DFT results

At the MS2 level, a (10-10) slab of 4H-silicon carbide (P63mc) (5.3 Å thick hydrogen-passivated film) (remark: doubtful: it includes the strain energy of another functional's geometry) shows a surface energy referenced to the bulk and molecular H2 of -0.138 J m⁻².

At the GGA-PBE level, a substitutional Zn impurity at the Al site (Zn_Al) (site 2 of 2) in rhombohedral InGaAl2O6 (R3) (1/8 substitution) (remark: doubtful) shows a total spin moment ms of the cell of 1 μB.

At the GGA-PBEsol level, a (11-20) slab of rhombohedral CoCu (R-3m) (slab thickness = 4.9 Å) shows a surface energy γ of 2.32 J m⁻².

According to DFT-LDA, a (100) slab of monoclinic Sc2InN3 (C2/m) (slab thickness = 20.4 Å) has a calculated minimum direct energy gap of 0.852 eV.

At the PET-MAD-S 1.6 (machine-learned potential) level, orthorhombic TiTaAl4 (Amm2) shows a frequency of the lowest Γ-point optical mode (negative values denote imaginary frequencies) of 166.8 cm-1.

At the GGA-PBE level, a (010) slab of orthorhombic Ga3AsBi2 (Imm2) (slab thickness = 13.0 Å) shows a work function Φ of 4.11 eV.

At the GGA-PBE level, a 2D sheet of CdSnCl6 shows an a of 6.615 Å and a thickness between the outermost atoms of 2.891 Å.

According to GGA-PBE, a neutral Sn monovacancy (V_Sn) (site 1 of 3) in hexagonal tin carbide (P63mc) (36-atom supercell) (remark: doubtful: the moment doesn't fit the electron count, so bands are partly filled on this k-mesh) has a total spin moment ms of the cell of 2.771 μB and a largest local spin magnetic moment μ_spin of 0.459 μB.

At the r²SCAN level, orthorhombic TaMo3S8 (Pmm2) shows a density of electronic states g(E) within roughly 0.4 eV on either side of the Fermi level of 0.216 states/eV per atom.

According to PET-OMat-S (machine-learned potential), a (110) slab of Heusler FeCo2Ge (slab thickness = 6.0 Å) has a surface energy γ of 1.61 J m⁻².

At the GGA-PBEsol level, a (100) film of Pt2Ni3 (about 8 Å thick ({211} on the underlying cubic axes)) shows a net magnetic moment μ of 0.61 μ_B/atom.

According to SCAN, a (110) slab of CsCl-type ruthenium monosilicide (slab thickness = 12.5 Å) (remark: doubtful: it includes the strain energy of another functional's geometry) has a surface energy γ of 1.95 J m⁻².

At the HSEsol level, a (100) slab of θ-alumina (slab thickness = 5.8 Å) shows a VBM depth below vacuum of 8.32 eV.

At the GGA-PBEsol level, a (001) slab of monoclinic silicon (C2/m) (17.3 Å thick hydrogen-passivated film) shows an electron affinity χ of 4.16 eV.

According to rev-vdW-DF2, a neutral Si antisite on the Ti site (Si_Ti) in orthorhombic Ti2CoNiSi8 (Cmmm) (24-atom host supercell, chemical potentials taken from the elemental phases) (remark: doubtful: it includes the strain energy of another functional's geometry) has an E_form of 3.56 eV.

Experiment gives bulk PbCl2 (orthorhombic, Pnma) a band gap of 4.86 eV (5 K, from n=1 and n=2 excitons, assumed hydrogenic, exciton series). According to HSE, a (110) slab of cubic lead chloride (Fm-3m) (slab thickness = 4.9 Å) has a calculated minimum direct energy gap of 5.022 eV.